Calculated properties

hybrid DFT (HSE06) predicts that the (11-20) surface of Fe5Si in P-3m1 (5.9 Å film) (remark: doubtful) has a work function of 4.6 eV.
vdW-DF-cx gives neutral Co on the Mo site in Co1 Mo2 Ni1 in I4/mmm (32-atom supercell) a density of states within about 0.4 eV of the Fermi level of 1.026 states/eV per atom, a spin polarisation near the Fermi level of 1.02 %, a net spin moment of the cell of 6.178 μB and a largest spin moment on one atom of 0.997 μB.
DFT (PBEsol) gives a (10-10)-oriented Nb1 Ta2 surface in P-3m1 (16.1 Å thick) a calculated band gap of 0.0 eV.
PET-OMat-S (machine-learned potential) predicts that Ga2 Sc1 Zn4 in P2/m has a volume of 17 Å³ per atom.
DFT (r2SCAN) predicts that Pb substituting for In in Fr2ScInBr6 in Fm-3m (1 in 4) has a lattice constant a of 11.57 Å, a mean distance from the doped site to its 6 nearest neighbours of 3.080 Å and a change in volume per atom of -0.396 %.
PET-OMat-S (machine-learned potential) predicts that Mg2Pd in I4/mcm has a shear modulus (Hill average) of 25.27 GPa, a Young's modulus (Hill average) of 66.21 GPa, an elastic constant C11 of 82.13 GPa, an elastic constant C12 of 61.81 GPa, an elastic constant C13 of 28.02 GPa and an elastic constant C33 of 123.6 GPa.
HSE03 predicts that the (001) surface of Y3Cu2Zn4 in C2/m (7.6 Å film) has a calculated band gap of 0.0 eV.
DFT (PBEsol) gives Bi substituting for S in SrCuSF in P4/nmm (1 in 8) (remark: doubtful) a net spin moment of the cell of 0.333 μB and a largest spin moment on one atom of 0.052 μB.